First-principles data

Compound	Space group	System	Method	Remark	Result
amorphous InGaZnO4 (a-InGaZnO4)	-	H atom (neighbours In at 1.73 Å (which has 3 O), In at 2.08 Å (5 O); nearest O at 2.40 and 2.80 Å) at an O vacancy holding one H (charge -1; as H on metal; the missing O was bonded to 3 In and 1 Zn; nearest metals Zn at 1.5 Å, Zn at 1.7 Å, Zn at 1.8 Å, Zn at 2.4 Å and Zn at 3.2 Å)	HSE06 on r2SCAN geometries	such values missed their lab check, which had only other elements; a learned potential made the glass; metals trap two of the electrons, and in HSE06 such forms are almost never as stable as charge +1; includes a lasting rearrangement of the glass	C_Q(²H) 0.076 MHz; asymmetry η_Q of the quadrupole coupling tensor 0.08
ZrO2 (polar orthorhombic, No. 29) doped with Al and Ta on 12.5% and 12.5% of the cation sites respectively	-	stress-free, one quasi-random Zr24Al4Ta4O64 cell, single domain, axis 1 the long one and 3 along the polarization as counted from fluorite	r2SCAN+rVV10	not checked against measurements	elastic stiffness coefficient c44 (Voigt notation) 72 GPa; elastic stiffness coefficient c55 (Voigt notation) 50 GPa; elastic stiffness coefficient c66 (Voigt notation) 89 GPa
CHNH2(a) → CHNH(a) + H(a) on NiSi(111)-Ni/Si	-	-	rev-vdW-DF2	-	nitrogen-hydrogen distance in the activated complex (bond being broken) 1.48 Å; magnitude of the TS imaginary frequency with the slab atoms held fixed 1057 cm-1; q_ads(TS), net Bader charge -1.62 e; zero-point vibrational energy correction to the forward reaction barrier -0.23 eV
Ir	Fm-3m	Cr on Ir's site at the coherent twin boundary on (111)	PBEsol on r2SCAN geometries	not checked against measurements; this method finds another magnetic state	ΔE_seg (site adjacent to the fault plane, nearest position, negative = segregation favored) -0.109 eV; ΔE_seg (most favorable site near the fault, negative = segregation favored) -0.092 eV
silicon diffusion in bulk body-centered cubic molybdenum	-	-	r2SCAN meta-GGA	this method missed its lab check	migration barrier of the Si_Mo–V_Mo complex 1.37 eV
a free-standing (-111) film of 6 cation layers cut from monoclinic (P21/c) HfO2	-	bare, doped with 2 Gd for Hf and 1 O vacancy per 44 Å² cell, dopants in the outermost cation layer	PBEsol on r2SCAN+rVV10 geometries	not checked against measurements	solution energy E_sol referenced to C-type Gd2O3 and monoclinic HfO2 -0.411 eV per Gd; change in the vacuum level difference across the slab relative to the undoped slab (surface closer to the dopants minus surface farther away) -1.14 eV
amorphous Ga-Zn oxide (Ga:Zn = 1:2)	-	Ga atom (bonded to 4 O at 1.82 to 1.91 Å), defect-free, quenched sample 2	HSE06 on r2SCAN geometries	such values missed their lab check; a learned potential made the glass	⁷¹Ga quadrupole coupling constant (C_Q) 23.6 MHz
monoclinic HfO2	P21/c	Ru on Hf's site, net spin 1 μB at charge -1 and 0 μB at charge -2	r2SCAN + one-dimensional multiphonon theory with HSE06 coupling	depends on where the coupling is taken; such values missed their lab check badly, and real capture can be far faster	electron-capture cross section of the -1 charge state at 300 K, direct multiphonon process 1e-21 cm²
gaseous Zr(NMe2)(OH)	-	name: (dimethylamido)(hydroxo)zirconium	binary-encounter-Bethe (BEB) theory on Hartree-Fock orbitals with an ωB97M-V threshold	not checked against measurements; Hartree-Fock's electronic state may differ from DFT's; a ground state's spin is unsure; spin-contaminated	50 eV total electron ionisation (EI) cross-section 14.1 Å²; 70 eV total electron ionisation (EI) cross-section 14.8 Å²; 100 eV total electron ionisation (EI) cross-section 14.3 Å²; 200 eV total electron ionisation (EI) cross-section 11.3 Å²; 500 eV total electron ionisation (EI) cross-section 6.68 Å²; 1000 eV total electron ionisation (EI) cross-section 4.06 Å²
wurtzite GaN with Mg on 12.5% of the cation sites and Zr on 12.5% of the cation sites	-	stress-free, one quasi-random Ga36Mg6Zr6N48 cell, single domain	HSE06 hybrid DFT	the same calculation in r2SCAN+rVV10 missed its lab check	piezoelectric charge coefficient (d33) 9.0 pm/V; piezoelectric charge coefficient (d31) -3.5 pm/V; piezoelectric charge coefficient (d15) -3.1 pm/V; clamped-film piezoelectric coefficient d33,f along c 6.16 pm/V
HfO2 (polar orthorhombic, No. 29) doped with La and Ta on 3.12% and 3.12% of the cation sites respectively	-	stress-free, one quasi-random Hf30LaTaO64 cell, uniform polarization reversal with the polar and spacer layers swapping roles	DFT-LDA	the same calculation in r2SCAN+rVV10 missed its lab check; another path to the same state is lower; real films switch at far lower fields	intrinsic coercive field from the maximum slope of the switching path, forward 19.0 MV/cm; ideal coercive field from the steepest point of the switching energy profile, backward 19.8 MV/cm
HfSi	Pnma	0.2 at.% excess Si	RPBE + dilute-defect thermodynamics	the same calculation in r2SCAN missed its lab check on diffusion in compounds; a lower path may exist	effective activation energy of Hf vacancy diffusion along the c axis at 300 °C (formation + migration) 4.34 eV; Arrhenius activation energy of D_c for the Si antisite-vacancy pair at 300 °C, including defect formation and migration 3.30 eV; total effective activation energy along c for diffusion by vacancy pairs (divacancies) at 300 °C, formation plus migration 5.51 eV; E_a,eff for Hf_i-mediated diffusion along [001] at 300 °C (formation + migration) 10.68 eV